Task: estimate the optB86b-vdW on r2SCAN geometries result for Be on Si's site in RuSi (Pm-3m) (remark: not checked against measurements; may not be converged with the cell's size).
Answer: solution energy (against bulk Be and bulk Si) -0.36 eV

Task: estimate the RPBE result for the fluorine–fluorine complex (F$_{i}$–F$_{i}$) in diamond-cubic germanium (at the measured lattice, charge 0, C2h symmetry, local vibrational mode: the 2nd highest of 4, shared by the defect's F and F) (remark: the cell may be too small).
Answer: harmonic wavenumber (64-site cell, one k-point) 367 cm-1

Task: estimate the r²SCAN result for an In atom (bonded to 6 O at 2.03 to 2.34 Å) in a-In-Ga-O (cation ratio In:Ga = 2:1) (defect-free, melt-quenched sample 4) (remark: such values missed their lab check, which had only other elements; a learned potential made the glass; the sign means little, as η is near 1).
Answer: quadrupole coupling C_Q of ¹¹⁵In 207 MHz and field-gradient asymmetry η 0.94

Task: estimate the GGA-PBEsol result for HfO$_2$ + 6.25 at.% Ti (cation basis), orthorhombic Pbca, antipolar (on a (001) polar-phase template at +1% epitaxial strain, in its own energetically favored orientation, one Hf$_{30}$Ti$_2$O$_{64}$ quasirandom configuration) (remark: not checked against measurements).
Answer: shortest edge of the pseudocubic cell 4.936 Å, middle edge of the pseudocubic cell 5.049 Å and longest edge of the pseudocubic cell 5.271 Å